monoclinic P21/c Hf₀.₅Zr₀.₅O₂ co-doped with Mg (6.25%) and Ta (12.5%) on the cation sublattice, stress-free, one quasi-random Hf13Zr13Ta4Mg2O64 cell | r²SCAN+rVV10 | average Z*_Born(Ta): 6.12 e | average Z*_Born(Hf): 5.18 e | average Z*_Born(Zr): 5.28 e | average Z*_Born(Mg): 2.40 e | average Z*_Born(O): -2.58 e